Relaxed structures from a DFT study of a C vacancy near the interface of Al2O3 on 4H-SiC(0001)

They can include metastable forms and reference structures, such as a clean host or a free molecule. Learned potentials proposed many of the starting structures, and made any amorphous part.

A periodic cell (Al100C149H8O162Si150, charge +2), relaxed in HSE06:
569
Lattice="10.6706 11.0892 0 -11.5242 11.0892 0 0.2194 0.2714 24.2736" pbc="T T T"
C -3.36 11.878 0.127
C 7.739 11.878 0.128
C -0.782 3.075 0.23
C -3.794 3.739 0.218
C -4.623 6.648 0.23
C 0.424 8.203 0.21
C -5.523 9.619 0.188
C 5.575 9.619 0.188
C -1.211 14.165 0.227
C -4.222 14.828 0.217
C -7.253 15.52 0.185
C 3.845 15.52 0.183
C -5.051 17.737 0.231
C -0.002 19.29 0.209
C 0.045 0.083 0.292
C -7.678 7.51 0.283
C 3.419 7.511 0.287
C -2.433 8.905 0.259
C -8.52 10.472 0.276
C 2.578 10.474 0.275
C -0.383 11.172 0.292
C -6.361 12.599 0.324
C 4.737 12.6 0.323
C -2.858 19.994 0.257
C 2.205 2.328 0.375
C 1.279 5.228 0.37
C -1.648 5.971 0.435
C 1.778 13.419 0.372
C 0.852 16.318 0.368
C -2.075 17.061 0.432
Si -2.502 2.513 0.793
Si -6.37 6.184 0.77
Si 4.73 6.183 0.765
Si -4.217 8.393 0.794
Si 6.884 8.393 0.792
Si -5.051 11.346 0.806
Si 6.048 11.348 0.805
Si -2.929 13.602 0.792
Si -5.926 14.351 0.846
Si 5.17 14.353 0.847
Si 0.449 1.831 0.884
Si -3.379 5.441 0.904
Si 1.69 7.009 0.858
Si -7.188 9.203 0.907
Si 3.911 9.206 0.903
Si -10.234 9.891 0.884
Si 0.863 9.894 0.88
Si -2.11 10.674 0.856
Si 8.99 10.673 0.857
Si 0.021 12.924 0.881
Si -3.803 16.529 0.904
Si 1.265 18.098 0.867
Si 2.626 4.047 1
Si -1.196 7.693 0.986
Si -8.044 12.152 0.988
Si 3.053 12.157 0.986
Si 2.198 15.138 1.002
Si -1.62 18.782 0.989
Si -0.403 4.732 1.054
Si -0.828 15.823 1.055
C -2.506 2.516 2.729
C -6.371 6.22 2.71
C 4.729 6.221 2.713
C -4.201 8.433 2.717
C 6.899 8.433 2.716
C -5.064 11.38 2.729
C 6.034 11.381 2.728
C -2.933 13.605 2.728
C 0.483 1.798 2.781
C -3.374 5.465 2.794
C 1.741 6.963 2.78
C -1.225 7.701 2.849
C -7.216 9.201 2.783
C 3.884 9.202 2.784
C -10.191 9.919 2.778
C 0.905 9.921 2.78
C -2.084 10.663 2.757
C 9.015 10.662 2.758
C -8.06 12.142 2.833
C 3.038 12.143 2.832
C 0.056 12.888 2.779
C -5.93 14.353 2.756
C 5.168 14.354 2.755
C 2.182 15.109 2.85
C -3.8 16.554 2.793
C 1.314 18.051 2.776
C -1.651 18.79 2.846
C 2.609 4.02 2.854
C -0.387 4.736 2.893
C -0.815 15.825 2.888
Si -1.237 1.296 3.392
Si -2.114 4.227 3.429
Si -5.091 4.992 3.387
Si 3.043 5.752 3.392
Si 0.047 6.472 3.44
Si -2.952 7.198 3.402
Si -5.922 7.943 3.357
Si 5.184 7.945 3.351
Si -8.919 8.685 3.41
Si 2.181 8.694 3.385
Si -0.81 9.44 3.41
Si -3.791 10.157 3.375
Si 7.31 10.158 3.374
Si -6.761 10.904 3.414
Si 4.338 10.912 3.409
Si -9.776 11.639 3.417
Si 1.321 11.648 3.413
Si -1.664 12.389 3.39
Si -4.639 13.11 3.364
Si 6.457 13.113 3.363
Si -7.616 13.87 3.432
Si 3.477 13.877 3.433
Si -2.535 15.317 3.431
Si -5.51 16.077 3.385
Si 2.611 16.844 3.414
Si -3.369 18.287 3.404
Si -1.232 20.524 3.416
Si 0.902 3.501 3.456
Si 0.476 14.596 3.459
Si -0.373 17.562 3.46
C -1.233 1.298 5.295
C 0.906 3.505 5.336
C -2.096 4.243 5.32
C 3.041 5.737 5.324
C -2.945 7.206 5.298
C -5.926 7.945 5.27
C 5.173 7.946 5.267
C -8.914 8.683 5.305
C 2.185 8.693 5.312
C -0.806 9.437 5.303
C -3.794 10.159 5.278
C 7.305 10.159 5.277
C -6.777 10.904 5.302
C 4.321 10.905 5.3
C -9.77 11.641 5.308
C 1.327 11.641 5.306
C -1.66 12.388 5.294
C -4.648 13.116 5.275
C 6.45 13.117 5.275
C -7.628 13.866 5.32
C 3.469 13.864 5.318
C 0.479 14.594 5.336
C -2.524 15.33 5.319
C -5.511 16.082 5.287
C 5.587 16.083 5.288
C 2.612 16.828 5.309
C -0.375 17.557 5.337
C -3.372 18.295 5.299
C -1.231 20.524 5.306
C 0.049 6.468 5.352
Si 1.76 6.968 5.779
Si 0.473 1.772 5.933
Si 2.611 3.995 5.927
Si -0.387 4.724 5.932
Si -3.379 5.483 5.92
Si 4.761 6.232 5.909
Si -1.251 7.719 5.911
Si -4.229 8.441 5.912
Si 6.881 8.441 5.91
Si -7.205 9.176 5.92
Si 3.91 9.182 5.904
Si 0.893 9.928 5.915
Si -2.097 10.668 5.912
Si 9.009 10.66 5.916
Si -5.071 11.392 5.911
Si 6.032 11.393 5.907
Si -8.061 12.131 5.922
Si 3.038 12.139 5.921
Si 0.046 12.873 5.933
Si -2.951 13.61 5.925
Si 8.146 13.605 5.923
Si -5.914 14.355 5.917
Si 5.18 14.358 5.917
Si 2.188 15.101 5.937
Si -0.81 15.829 5.943
Si -3.798 16.573 5.919
Si 4.317 17.317 5.923
Si 1.332 18.05 5.945
Si -1.661 18.796 5.925
Si 0.478 21.001 5.93
C 0.48 1.78 7.819
C 2.619 4.022 7.816
C -0.381 4.753 7.817
C -3.364 5.49 7.803
C 4.731 6.221 7.801
C -1.228 7.697 7.79
C -4.225 8.437 7.801
C 6.868 8.439 7.8
C -7.209 9.179 7.815
C 3.873 9.177 7.801
C 0.921 9.895 7.801
C -2.091 10.661 7.799
C 9.005 10.663 7.802
C -5.079 11.388 7.797
C 6.014 11.388 7.794
C -8.06 12.142 7.807
C 3.036 12.135 7.805
C 0.056 12.862 7.817
C -2.955 13.609 7.814
C 8.142 13.614 7.813
C -5.915 14.362 7.806
C 5.183 14.362 7.805
C 2.187 15.094 7.822
C -0.81 15.825 7.825
C -3.796 16.577 7.802
C 4.319 17.317 7.812
C 1.331 18.041 7.828
C -1.662 18.798 7.803
C 0.481 20.997 7.814
Si -0.821 2.986 8.443
Si -1.676 5.986 8.448
Si -2.536 8.948 8.441
Si 8.581 8.936 8.438
Si -0.388 11.144 8.438
Si -3.389 11.884 8.441
Si 7.714 11.879 8.441
Si -6.346 12.63 8.426
Si 4.748 12.637 8.424
Si 1.765 13.373 8.448
Si -1.244 14.094 8.437
Si -7.187 15.579 8.448
Si 3.897 15.59 8.441
Si -2.085 17.08 8.444
Si -0.802 22.218 8.437
Si 1.297 5.113 8.505
Si -4.646 6.713 8.453
Si 3.574 7.487 8.484
Si 0.39 8.255 8.478
Si -5.504 9.667 8.458
Si 5.612 9.67 8.459
Si -8.489 10.414 8.453
Si 2.612 10.431 8.455
Si -9.337 13.352 8.455
Si -4.21 14.868 8.46
Si 6.879 14.87 8.457
Si 0.9 16.317 8.463
Si -5.05 17.809 8.456
Si 3.034 18.543 8.455
Si 0.046 19.268 8.451
C -0.831 2.99 10.313
C -1.647 6.005 10.31
C -4.637 6.709 10.334
C 3.446 7.448 10.329
C 0.483 8.161 10.319
C -2.526 8.941 10.309
C 8.568 8.944 10.312
C 2.608 10.432 10.348
C -0.37 11.117 10.312
C -3.407 11.874 10.333
C 7.688 11.876 10.332
C -6.348 12.645 10.294
C 4.748 12.646 10.292
C -1.255 14.077 10.313
C -7.194 15.581 10.335
C 3.899 15.582 10.333
C -2.072 17.097 10.312
C -5.065 17.801 10.33
C 3.025 18.538 10.35
C 0.052 19.256 10.342
C -0.798 22.211 10.317
C 1.326 5.21 10.358
C -5.513 9.659 10.358
C 5.582 9.658 10.352
C -8.49 10.43 10.355
C -9.327 13.376 10.356
C 1.77 13.374 10.355
C -4.202 14.892 10.373
C 6.892 14.893 10.369
C 0.896 16.298 10.368
Si 0.472 1.762 10.905
Si -0.436 4.725 10.944
Si 4.771 6.217 10.94
Si 0.912 9.896 10.948
Si -2.103 10.661 10.909
Si 8.996 10.661 10.908
Si 0.047 12.858 10.899
Si -2.969 13.595 10.902
Si 8.118 13.596 10.902
Si -5.895 14.352 10.928
Si 5.191 14.362 10.923
Si -0.843 15.819 10.941
Si 4.33 17.315 10.942
Si 2.64 3.998 10.957
Si -3.327 5.548 11.035
Si 1.748 6.928 10.964
Si -1.261 7.721 10.96
Si -4.231 8.425 10.994
Si 6.875 8.43 10.995
Si -7.222 9.17 10.956
Si 3.877 9.189 10.954
Si -5.122 11.384 10.979
Si 5.973 11.39 10.975
Si -8.032 12.154 10.961
Si 3.064 12.168 10.96
Si 2.197 15.1 10.951
Si -3.739 16.64 11.035
Si 1.322 18.015 10.969
Si -1.67 18.818 10.961
Si 0.479 20.971 10.954
H 0.502 1.729 12.377
H 4.71 6.231 12.426
H 0.073 12.799 12.372
H 4.31 17.288 12.432
O -0.526 4.666 12.521
O -2.02 10.733 12.537
O 9.072 10.744 12.537
O -0.972 15.749 12.52
O 2.782 4.026 12.628
O 1.828 6.891 12.606
O -1.344 7.9 12.601
O -4.181 8.295 12.588
O 6.9 8.299 12.589
O -7.335 9.264 12.603
O 3.759 9.257 12.594
O 0.886 9.655 12.572
O -5.349 11.436 12.604
O 5.743 11.425 12.598
O 3.206 12.245 12.631
O -7.889 12.253 12.633
O -3.085 13.527 12.56
O 8.006 13.54 12.557
O -5.913 14.283 12.595
O 5.185 14.283 12.591
O 2.358 15.111 12.628
O 1.406 17.969 12.628
O -1.784 18.997 12.609
O 0.462 20.77 12.593
O -3.104 5.726 12.654
O -3.553 16.83 12.653
Al -6.847 10.825 13.481
Al 4.247 10.83 13.476
Al -2.993 7.429 13.558
Al -7.499 13.98 13.565
Al 3.596 14.002 13.563
Al -3.421 18.526 13.553
Al -1.73 4.091 13.675
Al 1.994 8.482 13.682
Al -0.93 9.429 13.693
Al -2.148 15.166 13.68
Al 1.578 19.575 13.68
Al -1.359 20.523 13.694
Al -1.952 12.123 13.755
Al 9.136 12.126 13.759
Al -4.611 13.448 13.757
Al 6.481 13.461 13.759
Al 2.129 16.509 13.942
Al 2.557 5.394 13.965
O -0.766 2.609 14.13
O -1.18 13.69 14.133
O -0.6 11.11 14.392
O 10.48 11.116 14.406
O -3.352 3.778 14.582
O -2.397 8.9 14.61
O -8.377 10.138 14.593
O 2.711 10.133 14.582
O -3.559 12.111 14.601
O 7.526 12.119 14.597
O -6.374 13.035 14.636
O 4.716 13.041 14.631
O -3.774 14.861 14.579
O -2.833 20.001 14.611
O 3.935 4.377 14.734
O 2.863 7.066 14.715
O 3.51 15.483 14.731
O 2.446 18.171 14.725
O 0.469 8.757 14.768
O 0.048 19.865 14.775
Al -10.006 11.043 14.879
Al 1.099 11.061 14.891
O -9.497 12.759 14.872
O 1.612 12.769 14.883
O 1.261 4.537 14.961
O 0.841 15.636 14.958
Al 0.703 2.786 15.067
O -1.326 5.215 15.053
O -5.947 10.469 15.138
O 5.144 10.467 15.129
Al 0.287 13.888 15.068
O -1.747 16.292 15.06
O -3.465 6.818 15.236
O -3.883 17.908 15.235
Al -3.144 5.137 15.729
Al -3.56 16.226 15.723
Al -4.41 11.181 15.781
Al 6.68 11.182 15.777
Al 0.138 5.481 15.989
Al -0.281 16.574 15.987
Al -7.277 9.616 16.067
Al 3.818 9.617 16.062
Al -2.945 8.381 16.221
Al -6.775 12.462 16.25
Al 4.313 12.471 16.244
Al -3.371 19.474 16.22
Al -7.077 15.473 16.424
Al 4.017 15.483 16.421
Al 2.836 7.16 16.48
Al 2.411 18.253 16.485
O -0.142 2.385 16.639
O 0.973 6.886 16.619
Al 0.374 8.614 16.601
O -10.513 10.68 16.623
O 0.582 10.681 16.623
O -0.561 13.477 16.639
O 0.546 17.98 16.62
Al -0.052 19.709 16.606
O -6.571 8.008 16.824
O 4.522 8.007 16.818
O -8.791 8.884 16.843
O 2.302 8.883 16.83
O -5.29 15.459 16.755
O 5.808 15.463 16.755
O -3.729 10.012 16.895
O 7.363 10.015 16.893
O -5.116 12.471 16.893
O 5.973 12.473 16.889
O -7.626 11.121 17.023
O 3.465 11.123 17.012
O -1.39 8.46 17.148
O -7.47 13.857 17.137
O 3.626 13.864 17.138
O -1.818 19.552 17.15
O -2.205 5.069 17.319
O 3.253 5.531 17.258
O -2.635 16.156 17.321
O 2.826 16.624 17.264
Al 0.235 0.945 17.577
O 0.35 4.698 17.638
Al -0.189 12.041 17.586
O -0.076 15.791 17.639
O -3.805 7.447 17.71
Al -4.668 14.035 17.699
Al 6.424 14.034 17.698
O -4.234 18.538 17.708
Al -1.058 3.566 17.758
Al -1.482 14.657 17.756
Al -9.176 10.44 17.857
Al 1.92 10.438 17.855
O -2.988 13.715 18.096
O 8.104 13.716 18.093
Al -5.468 7.782 18.201
Al 5.628 7.782 18.196
Al 1.883 5.163 18.414
Al -2.457 6.478 18.363
O -9.677 12.183 18.386
O 1.426 12.179 18.388
Al 1.456 16.255 18.418
Al -2.887 17.568 18.362
O -1.437 11.216 18.549
O 9.656 11.221 18.547
O 0.582 9.066 18.623
Al -8.244 13.196 18.581
Al 2.854 13.2 18.582
O 0.154 20.154 18.625
Al -3.971 10.31 18.683
Al 7.127 10.311 18.681
O -5.549 9.48 18.89
O 5.548 9.479 18.887
Al -1.2 9.072 18.972
Al -1.627 20.16 18.975
O -0.46 2.609 19.236
O 2.379 3.551 19.205
O -0.878 13.688 19.229
O 1.951 14.641 19.207
O -8.395 9.984 19.344
O 2.712 9.971 19.333
O -1.28 7.242 19.422
Al -2.373 12.542 19.403
Al 8.722 12.545 19.402
O -5.359 14.549 19.361
O 5.737 14.55 19.361
O -1.71 18.331 19.422
O -5.736 6.459 19.514
O 5.358 6.459 19.51
O -6.922 12.273 19.485
O 4.174 12.272 19.483
O -2.904 9.305 19.616
O 8.192 9.307 19.617
O -4.15 11.899 19.551
O 6.943 11.9 19.55
O 1.697 6.428 19.68
Al -6.788 10.463 19.677
Al 4.312 10.464 19.674
O 1.269 17.52 19.684
O -2.964 5.513 19.769
Al 1.78 8.418 19.84
O -3.395 16.605 19.769
Al 1.353 19.509 19.841
Al -4.621 5.117 19.947
Al -5.051 16.206 19.946
Al 1.014 2.834 20.119
Al 0.588 13.924 20.123
Al -5.606 13.138 20.456
Al 5.493 13.138 20.455
O -7.725 8.121 20.623
O 3.364 8.114 20.633
Al -1.668 6.294 20.925
Al -2.098 17.384 20.926
O -0.892 9.692 20.979
O -1.318 20.784 20.975
Al -6.67 6.886 21.056
Al 4.427 6.882 21.052
O -10.007 12.457 21.056
O 1.091 12.456 21.058
O 0.681 4.176 21.2
O -1.908 12.243 21.207
O 9.187 12.243 21.206
O 0.248 15.266 21.198
Al 1.506 5.81 21.425
Al -2.588 9.187 21.413
Al 8.513 9.189 21.414
O -6.592 10.321 21.442
O 4.504 10.318 21.44
Al 1.077 16.9 21.427
O 1.367 9.106 21.524
Al -0.37 11.35 21.502
Al 10.725 11.351 21.502
O 0.941 20.182 21.526
O 3.422 5.468 21.612
O -7.105 13.642 21.614
O 3.994 13.642 21.613
O 2.995 16.559 21.611
O -0.071 6.847 21.734
O -2.817 7.399 21.718
O -0.504 17.932 21.736
O -3.247 18.491 21.719
O -4.652 5.145 21.785
O -4.321 13.427 21.794
O 6.777 13.428 21.794
O -5.083 16.234 21.785
O -5.373 7.871 21.86
O 5.718 7.869 21.862
O -1.85 4.697 22.023
Al -8.073 9.326 22.048
Al 3.025 9.326 22.048
O -3.837 10.356 21.976
O 7.26 10.356 21.976
O -2.282 15.787 22.021
Al -8.54 12.53 22.136
Al 2.561 12.531 22.135
Al -3.271 12.028 22.38
Al 7.827 12.029 22.381
Al -3.441 3.957 22.521
Al -0.017 8.537 22.517
Al -5.354 9.589 22.494
Al 5.744 9.589 22.491
Al -3.869 15.046 22.52
Al -0.441 19.619 22.524
Al -4.214 6.783 22.572
Al -7.581 15.151 22.62
Al 3.516 15.154 22.621
Al -4.642 17.871 22.571
Al -0.258 4.213 22.738
Al -0.689 15.308 22.739
O -7.563 8.064 23.149
O -1.747 9.142 23.139
O -8.338 10.963 23.053
O 2.763 10.963 23.054
O -2.172 20.235 23.136
O 2.613 2.814 23.197
O 1.222 5.262 23.234
O 3.528 8.066 23.156
O -11.142 11.444 23.155
O -0.042 11.427 23.155
O 2.186 13.903 23.194
O 0.795 16.352 23.231
H -6.168 12.866 23.504
H 4.931 12.868 23.503
H -1.374 6.288 23.62
H -1.803 17.379 23.618
